Calculated properties

According to r2SCAN+rVV10, Gd(C6H4O3N)(SO4)·2H2O (space group P-1) (remark: the magnetic order is undecided) has a net magnetization of 0.27 μ_B/atom.
According to G0W0 from HSE06 with spin-orbit coupling, monoclinic Sn5Se6 (space group #12) has a signed inversion gap at the G0W0 level (negative when bands are inverted) of 0.12 eV and a classification margin from one-shot GW of 0.12 eV.